Simulation summary

compound	system	functional	remark	E_rel with respect to H_ads [eV]
Co/Si-terminated CoSi₂(110) with H in a subsurface interstitial position	the most weakly bound atom of an adsorbed layer of 9.9 H atoms/nm² (8 per cell), with the others left on the surface, most stable site up to 2.15 Å deep	r2SCAN+rVV10 on rescaled rev-vdW-DF2 geometries	the same calculation in rev-vdW-DF2 missed its lab check on pure metals; reference state: metastable, as a structure with another adatom moved lies lower	1.38
hydrogen interstitial in the subsurface region of Cu(100)	the most weakly bound atom of an adsorbed layer of 15.4 H atoms/nm² (9 per cell), with the others left on the surface, most stable site 2.15 to 4.3 Å deep	RPBE on rescaled rev-vdW-DF2 geometries	the same calculation in rev-vdW-DF2 missed its lab check on pure metals; metastable, as a structure with another adatom moved lies lower	0.27
C54-TiSi₂(131), Si/Ti termination, with H in a subsurface interstitial site	axes a < b < c, the most weakly bound atom of an adsorbed layer of 9.5 H atoms/nm² (7 per cell), with the others left on the surface, most stable site up to 2.15 Å deep	rev-vdW-DF2	this method missed its lab check on pure metals	0.68
Al/Ru-terminated RuAl(110) with H in a subsurface interstitial position	the most weakly bound atom of an adsorbed layer of 10.5 H atoms/nm² (8 per cell), with the others left on the surface, most stable site up to 2.15 Å deep	BEEF-vdW on rescaled rev-vdW-DF2 geometries	the same calculation in rev-vdW-DF2 missed its lab check on pure metals	1.00